We ran r²SCAN+rVV10 on a (210) slab of Li3Pb2Lu3Te8 (P2/m) and found that its specific surface energy is 0.43 J/m2.
We ran r²SCAN+rVV10 on the (100) surface of HfSn2S4 (C2/m) and found that its specific surface energy is 0.25 J/m2.
When the (110) surface of NaCaMgAlS4 (Pc) is calculated with r²SCAN, the specific surface energy is 0.49 J/m2.
We ran r²SCAN+rVV10 on a (001) slab of Cs2HgZn2SnTe6 (C2/c) and found that its specific surface energy is 0.22 J/m2.
We ran r²SCAN on a (110) slab of NaBi2TaO6 (Pa-3) and found that its specific surface energy is 0.87 J/m2.
When the (331) surface of Ta2WTc (Fm-3m) is calculated with r²SCAN, the specific surface energy is 3.40 J/m2.
We ran r²SCAN+rVV10 on a (11-1) slab of Rb2CuZnSiAs3 (Pm) and found that its specific surface energy is 0.44 J/m2.
We ran r²SCAN on a (11-24) slab of DyTaB4 (P6/mmm) and found that its specific surface energy is 2.66 J/m2.